Computed values

Within r2SCAN+rVV10 with HSE06 band edges, the point defect Hᵢ in In₃AsSe₆ in P-1, no. 2 (in the growth that favours it most) is found to have a formation energy in the +1 charge state with the Fermi level at the valence band maximum of 0.34 eV and a formation energy in the -1 charge state with the Fermi level at the valence band maximum of 2.64 eV.

Within r2SCAN with HSE06 band edges, N on Sb's site in TaRuSb in F-43m (in the growth that favours it most) (remark: further charges may be stable) is found to have a formation energy in the +4 charge state with the Fermi level at the valence band maximum of 5.96 eV, a formation energy in the +3 charge state with the Fermi level at the valence band maximum of 6.33 eV, a formation energy in the +2 charge state with the Fermi level at the valence band maximum of 6.42 eV, a formation energy in the +1 charge state with the Fermi level at the valence band maximum of 6.59 eV, a formation energy in the 0 charge state with the Fermi level at the valence band maximum of 6.89 eV and a formation energy in the -1 charge state with the Fermi level at the valence band maximum of 7.21 eV.

Within r2SCAN with HSE06 band edges, O vacancy in LaNbO4 in I41/a (in the growth that favours it most) is found to have a formation energy in the +2 charge state with the Fermi level at the valence band maximum of -5.53 eV, a formation energy in the +1 charge state with the Fermi level at the valence band maximum of -2.07 eV, a formation energy in the 0 charge state with the Fermi level at the valence band maximum of 1.91 eV, a formation energy in the -1 charge state with the Fermi level at the valence band maximum of 6.93 eV and a formation energy in the -2 charge state with the Fermi level at the valence band maximum of 12.41 eV.

The point defect Oᵢ in Zn₂SiO₄ (zinc silicate) in I-42d, no. 122 (in the growth that favours it most) was studied in r2SCAN with HSE06 band edges (remark: further charges may be stable), where its formation energy in the +1 charge state with the Fermi level at the valence band maximum equals 1.99 eV, its formation energy in the 0 charge state with the Fermi level at the valence band maximum equals 3.36 eV, its formation energy in the -1 charge state with the Fermi level at the valence band maximum equals 6.72 eV and its formation energy in the -2 charge state with the Fermi level at the valence band maximum equals 9.82 eV.